Simulation summary

compound	symmetry	theory	mean Ca–neighbor distance (4 nearest neighbors) [Å]
CaMgSe2	Amm2	hybrid DFT (HSE06)	2.867
BaCaMg2P2H2	Imma	hybrid DFT (HSE06)	2.321